According to DFT-r2SCAN, NaCl-type ZrAs (anion: As) has a hydrolysis energy (forming AsH3) of -1.05 eV per H₂O.